{"formula": "HfSnO₄", "sg": "P2₁/m", "xc": "LDA", "formation energy [eV/atom]": -3.0}
{"formula": "ordered NiGe₀.₅Si₀.₅ (010)", "sg": "P2₁/m", "case": "8.4 Å slab", "xc": "PW91", "density of electronic states g(E) within roughly 0.2 eV on either side of the Fermi level [states/eV per atom]": 0.393}
{"formula": "zinc-blende Si₀.₅Ge₀.₅", "experiment": "Si0.5Ge0.5 (alloy, amorphous): optical gap 1.43 eV (film, hydrogenated a-Si,Ge:H, about 50 at.% Ge, magnetron sputtered, Tauc plot)", "xc": "PBE", "calculated bandgap [eV]": 0.6}
{"formula": "PbSiGe2", "sg": "R3m", "case": "(11-20) surface, 4.2 Å film", "xc": "PBE", "surface formation energy [J/m^2]": 0.5}